At the PET-OMat-S (machine-learned potential) level, a neutral Cd monovacancy in CdZn$_2$STe$_2$ (space group P3m1) (24-atom host supercell, chemical potentials taken from the elemental phases) shows a formation energy of 2.88 eV.

At the r²SCAN level, a neutral Cs-on-Sr antisite in Cs$_2$SrMgBi$_2$ (space group P$\bar{4}$m2) (24-atom host supercell, chemical potentials taken from the elemental phases) shows a formation energy of 2.91 eV.

According to r²SCAN, N_C^{0} in CMoN2Nb2 (space group P3m1) (24-site supercell, all Δμ = 0 relative to the elemental phases) has a formation energy of -1.10 eV.

At the GGA-PBEsol level, a neutral Cu monovacancy (3-fold site) in MnCu$_2$TeO$_6$ (space group R3) (40-atom host supercell, chemical potentials taken from the elemental phases) (remark: doubtful: the cells may differ in a second way, such as a distortion that only some of them made, so their differences needn't come from the stated change) shows a formation energy of 0.07 eV.

According to MACE-MPA-0+D3(BJ) (machine-learned potential), a neutral O vacancy (site 6 of 6) in RbAuI4O12 (space group P1) (36-atom cell, from the pure elements) has a formation energy of 1.29 eV.

According to HSE, a neutral Ir-on-Sc antisite (15-fold site) in Sc$_3$IrO (space group Cmcm) (30-atom host supercell, chemical potentials taken from the elemental phases) (remark: doubtful: it includes the strain energy of another functional's geometry) has a formation energy of 1.26 eV.

According to r2SCAN+SOC, a neutral Al monovacancy (site 2 of 2) in ordered IrGa$_{0.2}$Al$_{0.8}$ (space group P4/mmm) (40-atom host supercell, chemical potentials taken from the elemental phases) (remark: doubtful) has a formation energy of 1.67 eV.

At the SevenNet-l3i5 (machine-learned potential) level, a neutral Sb vacancy (site 5 of 6) in In2GaAl3Sb6 (space group Pm) (24-atom cell, from the pure elements) shows a formation energy of 2.13 eV.